When monoclinic ordered LaTa₀.₅Nb₀.₅O₄ (P2) (+2.25% shear strain between [100] and [010]) is calculated with PBEsol, the directionally averaged hole effective mass (harmonic mean) is 1.892 m₀, the elastic strain energy is 1.281 meV/atom and the shear stress σs is 1.347 GPa. We ran r2SCAN+D3(BJ)-ATM on tetragonal SrGaAlS₄ (P4/nbm) and found that its directionally averaged hole effective mass (harmonic mean) is 0.895 m₀. When orthorhombic Bi₂GeO₅ (Cmc2₁) (-3.6% uniaxial strain along [010], other dimensions held) is calculated with r²SCAN (remark: doubtful), the directionally averaged hole effective mass (harmonic mean) is 1.497 m₀. We ran rVV10 on rhombohedral C₃H₁₂AlN (R3m) (+1.2% biaxial strain in the (11-20) plane) (remark: doubtful) and found that its directionally averaged hole effective mass (harmonic mean) is 2.969 m₀.